DFT results

the reactant complex of the gas-phase protolysis AlH(CH3)2 + CH3SH → Al(CH3S)(CH3)2 + H2, singlet by ωB97X-D3(BJ) → r_Al–H (bond cleaved in the reaction) 1.61 Å, MBO of the Al–H bond that breaks in the reaction 0.94, r_H–S (bond cleaved in the reaction) 1.34 Å, MBO of the H–S bond that breaks in the reaction 0.95, Al–S distance (bond formed in the reaction) 2.50 Å, Al–S Mayer BO (bond made in the reaction) 0.43